Computed values

formula	symmetry	case	theory	remark	result
rutile TiO2 with 2 Al for Ti and 1 O vacancy in 8 formula units	-	lowest arrangement found, (101) film at 0% biaxial strain, space group Cm, the ideal rutile cell's axes	DFT-LDA	the same calculation in PBEsol on the r2SCAN+rVV10 structure missed its lab check	optical permittivity along a 5.63; optical permittivity along b 5.63; optical permittivity along c 6.55
splitting of the silicon–hydrogen bond of Si(OSiH3)3–H (a cluster mimicking the native oxide film on silicon) by NH2O⁻ in water	-	3 additional explicit water molecules, 1 M etchant, associative mechanism	r2SCAN-D4/SMD//B3LYP-D4	this method missed its lab check; in ωB97M-V/SMD it lies below a neighboring minimum, so is no barrier from that side	Gibbs energy of the first transition state relative to the separated reactants (Si-O forms, 25 °C) 27.9 kJ/mol
methyl-terminated amorphous SiO2 with residual OH (2.8 Si-CH3 and 1.4 OH per nm²), a model of SiOCH	-	bis(2,4-dimethylpentadienyl)ruthenium adsorbed on a full inhibitor layer of acetic acid (bound by AcOH + OH* → C2H3O2* + H2O; 0.7 per nm²), surface cell area 1.45 nm²	transition-state theory on r2SCAN+rVV10	not checked against measurements; one patch of a glass that a learned potential made; the slab may have a lower form; with estimated vibrations	log10 of the rate constant of molecular desorption in s⁻¹ (150 °C) 12.9
gaseous InMe2(NiPr2)	-	name: (diisopropylamido)dimethylindium	ωB97M-V//ωB97X-D3(BJ)	not checked against measurements	vertical ionization energy 7.24 eV; adiabatic ionization energy 6.62 eV; adiabatic electron affinity 0.29 eV; anion vertical detachment energy 1.07 eV
monoclinic InGaZnO4	P2/m	pair made of interstitial O and substitutional Hf on the In site, row-type Ga/Zn arrangement, net charge +1, symmetry strictly C1 but almost Cs	HSE06 at r2SCAN's lattice	-	bond length O-O (at the defect) 1.422 Å
hcp Ru(0001) roughened by a two-layer-high mound of about one monolayer of its own atoms	-	surface cell area 101 Å²	PBEsol + Boltzmann transport	the same calculation in r2SCAN missed its lab check	diffuseness 1 - p of electron scattering (share of drift momentum lost, 0 if specular) 0.847; added resistivity times thickness per surface of a thick film 6.09 μΩ cm nm
interstitial K in 42% H a-SiC:H	-	EF − E_VBM = Eg/2	PBEsol on r2SCAN geometries	not checked against measurements; the glass is a bond-switching model	most stable charge state 1 e
amorphous In-Ga-Zn oxide (In:Ga:Zn = 1:1:4)	-	O atom (bonded to 1 In and 3 Zn; 3.06 Å from the defect) at an O vacancy holding one H (charge +1; as H on metal; the missing O was bonded to 4 Zn; nearest metals Zn at 2.0 Å, Zn at 2.0 Å, Zn at 2.0 Å, Zn at 3.0 Å and Zn at 3.4 Å)	DFT (r2SCAN)	such values missed their lab check; a learned potential made the glass	quadrupole coupling C_Q of ¹⁷O 4.54 MHz; field-gradient asymmetry η 0.56
clean Mo(110) surface	-	reaction MoO2(acac)2 → C10H13MoO6* + H* (by C-H scission; MoO2(acac)2 = bis(acetylacetonato)dioxomolybdenum) at a full inhibitor layer of acetic acid (bound by AcOH → C2H3O* + O* + ½ H2; 3.9 per nm²), surface cell area 1.54 nm²	r2SCAN+rVV10	-	Bader charge of the reacting Mo atom at the transition state 0.68 e; Bader charge of the reacting C atom at the transition state -0.20 e; Bader charge of the reacting H atom at the transition state -0.15 e
hexagonal Zr5Sb4	P6_3/mcm	at the r2SCAN equilibrium geometry	LAK	-	ballistic conductance per area (across the (0001) plane) 0.494 ×10¹⁵ S/m²; ballistic conductance per area (across the (10-10) plane) 0.321 ×10¹⁵ S/m²; ballistic conductance per area (across the (11-20) plane) 0.325 ×10¹⁵ S/m²; ballistic conductance per area (across the (10-11) plane) 0.452 ×10¹⁵ S/m²
CO on hydroxylated β-Ga2O3(010) with 5.8 nm⁻² terminal and 5.8 nm⁻² bridging OH	-	adsorbed as the whole molecule, 0.73 per square nanometre	r2SCAN+rVV10	not checked against measurements	adsorption energy (negative if bound) -0.34 eV
β-Si3N4(0001) with 6.0 OH and 6.0 NH per nm², carrying the product of O-H* + MoO2Br2 → O-MoO2Br* + HBr	-	H2 adsorbed, surface cell area 1.50 nm²	transition-state theory on r2SCAN+rVV10	not checked against measurements; the reference surface relaxed to a lower form; the slab has a lower form	log10 of the rate constant of molecular desorption in s⁻¹ (450 °C) 13.1
cubic Ni3Si	Pm-3m	missing Ni atom	r2SCAN + dilute-defect thermodynamics	this method missed its lab check on diffusion in compounds; uses lower magnetic states in which it wasn't relaxed	effective (Arrhenius) formation energy at 300 °C (stoichiometric crystal) 1.47 eV; effective (Arrhenius) formation energy at 300 °C (0.2 at.% excess Ni) 1.72 eV; effective (Arrhenius) formation energy at 300 °C (0.2 at.% excess Si) 1.22 eV
clean Si-Co-Si trilayer-terminated CoSi2(111)	-	surface Si atom (bonded to 3 Co and 3 Si, and to C of the adsorbate; level with the adsorbate-free surface's top heavy atom) beside intact adsorbed CH3, adsorbed at a surface density of 0.91 × 10¹⁴ per cm²	RPBE ΔSCF on r2SCAN+rVV10 geometries	its lab check passed, but had no case like this	core-level Si 2p3/2 binding energy (from the Fermi level, calibrated to one measured line) 99.07 eV; core-level Si 2p3/2 binding-energy shift (relative to the substrate's own line) -0.43 eV
Ca/Ta co-substituted wurtzite GaN with cation-site fractions of 4.17% Ca and 2.08% Ta	-	zero stress, one Ga45Ca2TaN48 special quasirandom structure (SQS)	r2SCAN+rVV10	-	mean Bader charge of Ga 1.66 e; mean Bader charge of Ca 1.44 e; mean Bader charge of Ta 2.52 e; mean Bader charge of N -1.67 e
fcc-Cu(111)/C40-TaSi2(0001) interface	-	stacking from bottom to top, 13:4 coincidence cell, strain ≤ 2.4%, close-packed rows rotated by 14° from one crystal to the next	DFT (r2SCAN)	an idealized interface	interlayer spacing (between the lower Cu and the upper TaSi2) 2.15 Å; shortest Cu-Si distance (between the lower Cu and the upper TaSi2) 2.29 Å; shortest Cu-Ta distance (between the lower Cu and the upper TaSi2) 2.49 Å
interstitial O in amorphous In-Ga-Zn oxide (In:Ga:Zn = 2:1:1)	-	at a site where it rests at charge 0 as a peroxide ion, with O bonded to Ga at 1.87 Å, In at 2.22 Å, and O bonded to Zn at 2.12 Å, In at 2.13 Å, In at 2.50 Å, Fermi level at the conduction band minimum, against ½O2	DD-PBE0	a learned potential made the glass; not checked against measurements, and a related check on crystals missed; one site in one model; includes a lasting rearrangement of the glass	formation energy (charge -2) -1.46 eV
gas-phase dissociative electron attachment e⁻ + BiMe2 → BiMe + CH3⁻	-	-	PBE0-D3(BJ)//ωB97X-D3(BJ)	not checked against measurements	thermochemical threshold energy at 0 K 1.85 eV
(111)-cut slab of cubic ZrO2 (P-43m) with 5 cationic layers and vacuum on both sides	-	in-plane lattice relaxed, with areas as cut, bare, held to its symmetry	PBEsol on r2SCAN+rVV10 geometries	not checked against measurements; keeps its phase only while its symmetry is held	surface energy (mean of both faces) 0.97 J/m²; energy relative to the bulk monoclinic (P21/c) phase 374.4 meV per cation; magnitude of the difference between its faces' vacuum levels 0.09 eV
amorphous Al2O3 film with W(110) top and bottom electrodes	-	IF2	DFT (PBEsol)	one small model of the interface; the same calculation in HSE06 failed its lab check on electron barriers	hole barrier from the Fermi level to the oxide's VBM 2.88 eV
SiF2CH3 adsorbed on Ir(111)	-	-	rev-vdW-DF2	this method missed its lab check	formation energy (against CH4(g), SiH4(g), HF(g) and H2(g)) -3.72 eV
dissociative electron attachment to gas-phase SiHFCl yielding H⁻ and SiFCl	-	-	CCSD(T)//ωB97X-D3(BJ)	not checked against measurements	thermochemical threshold energy at 0 K 1.14 eV
polar o-phase (Pca21) HfO2 (001) film with 6 layers of metal ions and vacuum on both sides	-	polar axis [001], 1×2 slab with 2 OH⁻ added to the positively poled face and 2 H⁺ to the negatively poled face, 2 Hf replaced by Sm and 1 O removed per 52 Å² cell, Sm in the outermost cation layer of the negatively poled face	one-shot HSE06 on r2SCAN+rVV10 orbitals and geometries	the same calculation in r2SCAN+rVV10 missed its lab check; the doped film is only metastable with the dopants in the middle	segregation energy from the film's middle (negative if favorable) -0.378 eV per Sm
a-InGaO (In:Ga = 3:1)	-	hydroxyl's O at an O vacancy holding two H (charge +2)	HSE06 ΔSCF on r2SCAN geometries	a learned potential made the glass; without the cell's charged background, about 0.2 eV higher per unit of positive charge; some sites include a lasting rearrangement of the glass	core-level O 1s binding-energy shift (relative to its element's mean in the defect-free film, mean over 4 sites) 1.74 eV; core-level O 1s binding-energy shift (relative to its element's mean in the defect-free film, lowest of 4 sites) 1.35 eV; core-level O 1s binding-energy shift (relative to its element's mean in the defect-free film, highest of 4 sites) 2.42 eV